DFT results

[PET-OMat-S (machine-learned potential)] AlGaGeO5 (space group Pc), neutral Ge(Ga) center (6-fold site), 32-atom cell, from the pure elements: defect formation energy = 1.9 eV
[SevenNet-0 (machine-learned potential)] CoRh (space group Pmmn), (1 0 0) surface, 5.2 Å film: E_surf = 2.1 J/m2
[r2SCAN+D3(BJ)] ordered SnSe1.25S0.75 (space group Cm), atomically thin sheet, 3 layers (remark: doubtful): IP = 6.3 eV
[DFT-PBE] face-centered cubic Cu, (0 0 1) surface, 9.1 Å film: workfunction = 4.5 eV [experimental value: work function 4.6 eV (single crystal, (001) face)]
[HSE06@PBE] Zn3STe2 (space group Cm): theoretical band gap = 1.4 eV
[DFT (LDA)] ordered PbSn2S1.5Se1.5 (space group Pm): bulk modulus B_0 = 53 GPa
[optB86b-vdW] ScGaN2 (space group P3m1): theoretical band gap = 2.1 eV
[DFT (r2SCAN)] LiNbO3-type InFeO3 (space group R3c), Cd substituting for Fe, 25% Cd (remark: not the ground state): max. atomic spin moment m_s = 4.102 μ_B